Computed values

Within r²SCAN, neutral antisite Y on the Na sublattice (site 1 of 2) in Na2YScSe4 (space group P2/m) (32-atom supercell, referenced to the pure elements) is found to have a defect formation enthalpy ΔH_f of -0.19 eV.
Within r2SCAN+SOC, a neutral Pt vacancy defect (11-fold site) in Pt4Sn (space group C2/c) (supercell of 30 atoms, under platinum-rich conditions) (remark: doubtful: it includes the strain energy of another functional's geometry) is found to have a defect formation enthalpy ΔH_f of 0.85 eV.
A neutral In vacancy defect (6-fold site) in Pd3In2S2 (space group R-3m) (28-atom supercell, referenced to the pure elements) was studied in MACE-MPA-0 (machine-learned potential), where its defect formation enthalpy ΔH_f equals 1.53 eV.
Neutral antisite Sn on the Au sublattice in AuCu4Sn3 (space group Pmm2) (32-atom supercell, referenced to the pure elements) was studied in MACE-MPA-0 (machine-learned potential), where its defect formation enthalpy ΔH_f equals -0.32 eV.
A neutral O vacancy defect (site 10 of 12) in PbBi3Fe3TiO12 (space group P1) (40-atom supercell, referenced to the pure elements) was studied in HSE06 (remark: not the ground state; doubtful: it includes the strain energy of another functional's geometry), where its defect formation enthalpy ΔH_f equals 4.45 eV.
A neutral B interstitial in InB3N4 (space group P3m1) (32-atom cell, from the pure elements) was studied in PET-OMAD-S+D3(BJ) (machine-learned potential), where its defect formation enthalpy ΔH_f equals -1.81 eV.
Within r2SCAN+rVV10, a neutral In vacancy (site 4 of 4) in In4GaAl3N8 (space group Pm) (32-atom cell, from the pure elements) (remark: doubtful: it includes the strain energy of another functional's geometry) is found to have a defect formation enthalpy ΔH_f of 6.34 eV.
Within rMS-RPBEl, a neutral Hg vacancy defect in Rb2PdHg2Cl8 (space group C2/m) (26-atom supercell, referenced to the pure elements) (remark: doubtful: it includes the strain energy of another functional's geometry) is found to have a defect formation enthalpy ΔH_f of 1.04 eV.
A neutral Y vacancy defect in YPd7 (space group Fm-3m) (supercell of 32 atoms, under palladium-rich conditions) was studied in PET-MAD-S 1.6 (machine-learned potential), where its defect formation enthalpy ΔH_f equals 0.87 eV.
A neutral Se vacancy (next to 4 Zn) in MgZn2Se3 (space group I-4m2) (30-atom cell, from the pure elements) was studied in LDA (remark: doubtful: it includes the strain energy of another functional's geometry), where its defect formation enthalpy ΔH_f equals 3.99 eV.
Within SCAN+rVV10, a neutral W vacancy (next to 8 Mo) in W3Mo4 (space group I4/mmm) (35-atom cell, W-rich) (remark: doubtful: it includes the strain energy of another functional's geometry) is found to have a defect formation enthalpy ΔH_f of 3.37 eV.
Within LDA, a neutral S vacancy defect (next to 3 In and 1 Sn) in MnSnIn4S8 (space group R3m) (28-atom supercell, referenced to the pure elements) (remark: not the ground state; doubtful: it includes the strain energy of another functional's geometry) is found to have a defect formation enthalpy ΔH_f of 2.39 eV.
A neutral O vacancy defect (next to 4 Eu) in Eu2Sn2O7 pyrochlore (44-atom supercell, referenced to the pure elements) was studied in SevenNet-l3i5 (machine-learned potential), where its defect formation enthalpy ΔH_f equals 2.50 eV.
Within r²SCAN, neutral antisite As on the B sublattice (next to 1 P) in B6P3AsSb2 (space group Cm) (36-atom supercell, referenced to the pure elements) is found to have a defect formation enthalpy ΔH_f of 3.68 eV.
A neutral In vacancy in InGa2As2Sb (space group Cm) (36-atom cell, from the pure elements) was studied in HSE06 (remark: doubtful: it includes the strain energy of another functional's geometry), where its defect formation enthalpy ΔH_f equals 3.92 eV.
Within BEEF-vdW, neutral antisite Zr on the Br sublattice in Zr2Br3Cl3 (space group P-62m) (24-atom supercell, referenced to the pure elements) (remark: doubtful: it includes the strain energy of another functional's geometry) is found to have a defect formation enthalpy ΔH_f of 5.14 eV.